Computed values

distorted form of the adsorbate-free c-TaN(100) surface, surface Ta atom (bonded to 5 N, and to N of the adsorbate; 0.6 Å below the adsorbate-free surface's top heavy atom; one of 2 alike) beside intact adsorbed SiH(NMe2)3, areal coverage of 0.65 per square nanometer by r2SCAN+rVV10 (remark: the thin slab distorts; the surface is metastable, as it has a lower form) → d_min(Ta–N) 2.21 angstrom, maximum Ta–N bond length 2.32 angstrom, tantalum–nitrogen bond distance to the adsorbate 2.28 angstrom